DFT results

Q: What does GGA-PBEsol give for GaFe<sub>4</sub>Ti (space group F-43m, No. 216)?
A: The ω<sub>p</sub> for majority-spin electrons is 2.9 eV, the majority-spin electronic density of states N_↑(E<sub>F</sub>) is 0.31 per eV per atom, the majority-spin electron–phonon coupling constant λ is 0.24, the majority-spin transport electron-phonon coupling constant is 0.26, the ħω_p (minority spin) is 3.0 eV and the minority-spin DOS at E<sub>F</sub> is 0.31 per eV per atom.

Task: estimate the r²SCAN result for Li2Nd2Si3 (space group Cmcm).
Answer: plasma frequency along the a axis 2.0 eV, b-axis plasma energy 1.4 eV and ħω_p,c 1.9 eV

Task: estimate the r²SCAN result for Ga<sub>5</sub>NiY (space group P4/mmm, No. 123).
Answer: ω<sub>p</sub> 5.9 eV, root mean square electron velocity on the Fermi surface 0.81 ×10⁶ m/s, total DOS at the Fermi level (both spins) 0.35 per eV per atom, EPC constant λ 0.48, electron–phonon transport coupling constant λ<sub>tr</sub> 0.49 and median phonon energy weighted by α_tr²F(ω)/ω 13 meV

Q: What does PBEsol+SOC give for ScTeS (space group Cmcm, No. 63)?
A: The ω<sub>p</sub> is 4.0 eV, the root mean square electron velocity on the Fermi surface is 0.67 ×10⁶ m/s, the total DOS at the Fermi level (both spins) is 0.32 per eV per atom, the EPC constant λ is 0.32, the electron–phonon transport coupling constant λ<sub>tr</sub> is 0.33 and the median phonon energy weighted by α_tr²F(ω)/ω is 17 meV.

Q: What does r²SCAN give for HoB<sub>2</sub>C<sub>2</sub> (space group P4/mbm, No. 127)?
A: The plasma frequency along the a axis is 5.3 eV and the ħω_p,c is 5.4 eV.

Task: estimate the PBEsol+SOC result for PtBaGe<sub>3</sub> (space group I4mm, No. 107).
Answer: plasma frequency along the a axis 4.6 eV and ħω_p,c 3.9 eV

Task: estimate the r²SCAN result for Al<sub>2</sub>Ag (space group P-3m1, No. 164).
Answer: ω<sub>p</sub> 8.1 eV, root mean square electron velocity on the Fermi surface 1.28 ×10⁶ m/s, electron–phonon coupling-weighted log-average phonon energy ħω_log 21 meV, λ-weighted rms phonon frequency √⟨ω²⟩ 26 meV, λ⟨ω²⟩ 200 meV² and λ-weighted median phonon energy 24 meV

Task: estimate the PBEsol+SOC result for SnCo<sub>3</sub>Ge<sub>2</sub> (space group P6/mmm, No. 191).
Answer: ω<sub>p</sub> 5.0 eV, root mean square electron velocity on the Fermi surface 0.62 ×10⁶ m/s, electron–phonon coupling-weighted log-average phonon energy ħω_log 17 meV, λ-weighted rms phonon frequency √⟨ω²⟩ 20 meV, λ⟨ω²⟩ 100 meV² and λ-weighted median phonon energy 17 meV

Task: estimate the r²SCAN result for Sn<sub>2</sub>Sc<sub>4</sub>CN (space group P-3m1, No. 164).
Answer: ω<sub>p</sub> 4.3 eV, root mean square electron velocity on the Fermi surface 0.51 ×10⁶ m/s, electron–phonon coupling-weighted log-average phonon energy ħω_log 21 meV, λ-weighted rms phonon frequency √⟨ω²⟩ 33 meV, λ⟨ω²⟩ 340 meV² and λ-weighted median phonon energy 20 meV

Task: estimate the r²SCAN result for ErAl2Ge2 (space group P-3m1).
Answer: plasma frequency along the a axis 5.9 eV and ħω_p,c 1.8 eV

Task: estimate the PBEsol+SOC result for NiAs-type RhTe.
Answer: plasma frequency along the a axis 5.3 eV and ħω_p,c 6.0 eV

Task: estimate the r²SCAN result for BaNi2Ga (space group R-3m).
Answer: plasma frequency along the a axis 4.4 eV and ħω_p,c 1.8 eV

Q: What does r²SCAN give for AlNi<sub>2</sub>Tb<sub>2</sub> (space group Immm, No. 71)?
A: The ω<sub>p</sub> is 3.9 eV, the root mean square electron velocity on the Fermi surface is 0.44 ×10⁶ m/s, the total DOS at the Fermi level (both spins) is 0.56 per eV per atom, the EPC constant λ is 0.38, the electron–phonon transport coupling constant λ<sub>tr</sub> is 0.39 and the median phonon energy weighted by α_tr²F(ω)/ω is 14 meV.

Task: estimate the r²SCAN result for Al<sub>3</sub>Y<sub>5</sub>C<sub>4</sub> (space group P4/mbm, No. 127).
Answer: ω<sub>p</sub> 2.3 eV, root mean square electron velocity on the Fermi surface 0.31 ×10⁶ m/s, total DOS at the Fermi level (both spins) 0.36 per eV per atom, EPC constant λ 0.44, electron–phonon transport coupling constant λ<sub>tr</sub> 0.46 and median phonon energy weighted by α_tr²F(ω)/ω 26 meV

Q: What does r²SCAN give for AlZn<sub>2</sub>Rh<sub>4</sub>Hf (space group P4/mmm, No. 123)?
A: The ω<sub>p</sub> is 4.0 eV, the root mean square electron velocity on the Fermi surface is 0.61 ×10⁶ m/s, the total DOS at the Fermi level (both spins) is 0.23 per eV per atom, the EPC constant λ is 0.11, the electron–phonon transport coupling constant λ<sub>tr</sub> is 0.12 and the median phonon energy weighted by α_tr²F(ω)/ω is 18 meV.

Q: What does r²SCAN give for V4AlC3 MAX phase (space group P63/mmc)?
A: The plasma frequency along the a axis is 2.9 eV and the ħω_p,c is 1.5 eV.

Q: What does r²SCAN give for ZrPd2 (space group I4/mmm)?
A: The plasma frequency along the a axis is 4.9 eV and the ħω_p,c is 3.5 eV.

Task: estimate the r²SCAN result for LuHCl (space group R-3m, No. 166).
Answer: plasma frequency along the a axis 1.9 eV and ħω_p,c 0.25 eV

Task: estimate the GGA-PBEsol result for Ir<sub>5</sub>Mn (space group Cmmm, No. 65).
Answer: ω<sub>p</sub> for majority-spin electrons 5.5 eV, majority-spin electronic density of states N_↑(E<sub>F</sub>) 0.45 per eV per atom, majority-spin electron–phonon coupling constant λ 0.44, majority-spin transport electron-phonon coupling constant 0.47, ħω_p (minority spin) 4.0 eV and minority-spin DOS at E<sub>F</sub> 0.31 per eV per atom

Task: estimate the r²SCAN result for Ti5Ge3C (space group P63/mcm).
Answer: ω<sub>p</sub> 2.7 eV, root mean square electron velocity on the Fermi surface 0.26 ×10⁶ m/s, total DOS at the Fermi level (both spins) 0.60 per eV per atom, EPC constant λ 0.47, electron–phonon transport coupling constant λ<sub>tr</sub> 0.48 and median phonon energy weighted by α_tr²F(ω)/ω 21 meV

Task: estimate the r²SCAN result for MgPtZn2 (space group I4/mmm).
Answer: ω<sub>p</sub> 6.7 eV, root mean square electron velocity on the Fermi surface 1.09 ×10⁶ m/s, electron–phonon coupling-weighted log-average phonon energy ħω_log 11 meV, λ-weighted rms phonon frequency √⟨ω²⟩ 16 meV, λ⟨ω²⟩ 73 meV² and λ-weighted median phonon energy 10 meV

Task: estimate the r²SCAN result for SrNi2Si (space group Pmmn).
Answer: ω<sub>p</sub> 4.1 eV, root mean square electron velocity on the Fermi surface 0.59 ×10⁶ m/s, electron–phonon coupling-weighted log-average phonon energy ħω_log 19 meV, λ-weighted rms phonon frequency √⟨ω²⟩ 24 meV, λ⟨ω²⟩ 95 meV² and λ-weighted median phonon energy 20 meV

Task: estimate the r²SCAN result for SnZnSc (space group P6<sub>3</sub>/mmc, No. 194).
Answer: ω<sub>p</sub> 2.3 eV, root mean square electron velocity on the Fermi surface 0.50 ×10⁶ m/s, electron–phonon coupling-weighted log-average phonon energy ħω_log 16 meV, λ-weighted rms phonon frequency √⟨ω²⟩ 19 meV, λ⟨ω²⟩ 43 meV² and λ-weighted median phonon energy 19 meV

Q: What does r²SCAN give for Ni<sub>2</sub>HfSi<sub>2</sub> (space group I4/mmm, No. 139)?
A: The plasma frequency along the a axis is 4.8 eV and the ħω_p,c is 6.7 eV.